Computed values

LiBaBiI₃Cl₃ in P1 by SevenNet-l3i5 (machine-learned potential) (remark: doubtful: the cell and its end members may not have kept one structure) → LiBaBiCl₆–LiBaBiI₆ mixing energy (P312 endmembers as reference) -2.268 meV/atom